{"formula": "Y3AlO", "sg": "Pm-3m, #221", "case": "Lu_{Y} defect, 1 in 24", "xc": "BEEF-vdW", "substitution energy [eV]": 0.23}
{"formula": "MgCN2", "sg": "P63/mmc", "case": "(11-20) surface, 4.9 Å film", "xc": "r²SCAN+rVV10", "ionization energy [eV]": 5.10}
{"formula": "Sc2Al3N5", "sg": "Imm2, #44", "case": "V_{Sc}[0] defect, 50-atom cell", "xc": "r²SCAN+D3(BJ)-ATM", "net spin moment of the cell [μB]": 3, "largest spin moment on one atom [μB]": 0.636}
{"formula": "MgHgZn2TeSe3", "sg": "Cm, #8", "xc": "PET-OMat-S+D3(BJ) (machine-learned potential)", "transverse speed of sound in a polycrystal [km/s]": 1.819, "elastic Debye temperature [K]": 204.1}